Calculated properties

1. CoSi2 (space group I4/mcm): SevenNet-0 (machine-learned potential) E_f -0.37 eV atom⁻¹ [experiment: CoSi2 (Fm-3m): formation enthalpy = -0.342 eV/atom (298 K)]
2. ordered CaHf₁.₅Zr₀.₅Ir₂ (space group C222, no. 21): DFT (r2SCAN) E_f -0.82 eV atom⁻¹
3. Fr3Cs2HBr4 (space group C2/m): AM05 (remark: doubtful: it includes the strain energy of another functional's geometry) E_f -1.42 eV atom⁻¹
4. magnesium selenate (MgSeO₄) (space group I4̄, no. 82): hybrid DFT (HSE06) (remark: doubtful: it includes the strain energy of another functional's geometry) E_f -1.47 eV atom⁻¹ [experiment: MgSeO4 (phase not stated): formation enthalpy = -968.51 kJ/mol (298 K)]
5. ordered Sr₀.₅Ca₀.₅S₃ (space group P4̄, no. 81): DFT-PBEsol E_f -1.07 eV atom⁻¹
6. Ag₂HgSiTe₄ (space group I4̄2m, no. 121): PET-OMat-S+D3(BJ) (machine-learned potential) E_f -0.03 eV atom⁻¹
7. B₂CHf₃ (space group I4/mmm, no. 139): DFT-PBEsol E_f -0.61 eV atom⁻¹
8. TiTaHfAl5 (space group P4/mmm): hybrid DFT (HSE06) E_f -0.39 eV atom⁻¹
9. F₆K₂NaZn (space group I4/m, no. 87): PET-MAD-S 1.6 (machine-learned potential) (remark: doubtful) E_f -2.68 eV atom⁻¹
10. AlAuZr (space group F4̄3m, no. 216): DFT-PBEsol E_f -0.60 eV atom⁻¹
11. F₆LiNaTi (space group P312, no. 149): DFT-PBEsol E_f -3.21 eV atom⁻¹
12. Hf3TaC2N2 (space group P4/mmm): DFT (r2SCAN) E_f -1.42 eV atom⁻¹
13. Cu₂MgS₂Se₂Sn (space group C2, no. 5): DFT (r2SCAN) E_f -0.68 eV atom⁻¹
14. CoPd (space group P4/mmm, no. 123): MACE-MPA-0 (machine-learned potential) (remark: not the ground state) E_f 0.17 eV atom⁻¹
15. Cd₆HfO₈ (space group Fm3̄m, no. 225): AM05 E_f -1.54 eV atom⁻¹
16. MoAu6Zn (space group P4/mmm): r2SCAN+rVV10 E_f 0.15 eV atom⁻¹
17. AuCa₂P₂Pd (space group P6̄m2, no. 187): DFT-PBEsol E_f -1.00 eV atom⁻¹
18. NSc₂Zr (space group Immm, no. 71): DFT-PBEsol E_f -0.99 eV atom⁻¹
19. AlHgPSe (space group R3m, no. 160): BEEF-vdW E_f -0.32 eV atom⁻¹
20. aluminum antimonate (AlSbO₄) (space group Cmcm, no. 63): DFT-PBEsol E_f -1.89 eV atom⁻¹
21. BaAgGa3 (space group I4mm): DFT (r2SCAN) E_f -0.40 eV atom⁻¹
22. InGaAsBi (space group P-4m2): hybrid DFT (HSE06) E_f -0.16 eV atom⁻¹
23. Ag2ScGaSSe3 (space group P1): DFT (r2SCAN) E_f -0.87 eV atom⁻¹
24. S₂Sc₄SeSi (space group P2/m, no. 10): hybrid DFT (HSE06) (remark: doubtful: it includes the strain energy of another functional's geometry) E_f -1.70 eV atom⁻¹